Calculated properties

PbSn2S2Se (#36), (100) facet, thickness t = 11.3 Å by HSE06 (remark: doubtful: it includes the strain energy of another functional's geometry) => specific surface energy 0.1 J m⁻²
La3FeAl3Si2 (lanthanum iron aluminum silicide) (#157) by PBEsol => electronic density of states near the Fermi level (within about 0.4 eV) 0.596 states/eV per atom
CaPdBN (P4/nmm), (100) surface, 13.1 Å film by LDA (remark: doubtful) => WF 3.6 eV
Sc4CoPd2Zn intermetallic (#166), (10-10) facet, thickness t = 4.0 Å by HSE06 => theoretical electronic band gap 0.0 eV
Ge3S2I2 (#12), two-dimensional structure, 2-layer-thick film by rVV10 => IP 5.5 eV
CaCo2BP (#107) by PBEsol => wavenumber of the lowest-lying optical phonon at the Brillouin zone centre (negative if imaginary) 189.2 1/cm
BaPdAgSb2 (Cmme), Sn substituting for Sb (4-fold site), 1 in 12 by PET-MAD-S 1.6 (machine-learned potential) => substitution energy E_sub 0.1 eV
4H-tin disulfide, Pt_Sn, 1 out of 8 by vdW-DF => substitution energy E_sub -0.1 eV